Ca2RuH6 (Fm-3m): theory against experiment

### Lattice constant a
| source | value | notes |
|---|---|---|
| PBEsol | 7.122 Å | calculated |
| r2SCAN | 7.185 Å | calculated |
| HSE06 | 7.185 Å | calculated |
| expt. | 7.24 Å | fluorite-type metal lattice, X-ray powder diffraction |

### Density
| source | value | notes |
|---|---|---|
| r2SCAN | 3.35 g/cm³ | calculated |
| r2SCAN+rVV10 | 3.4 g/cm³ | calculated |
| r2SCANh | 3.36 g/cm³ | calculated |
| PBE | 3.31 g/cm³ | calculated |
| PBEsol | 3.44 g/cm³ | calculated |
| HSE06 | 3.352 g/cm³ | calculated |
| expt. | 3.32 g/cm³ | fluorite-type metal lattice |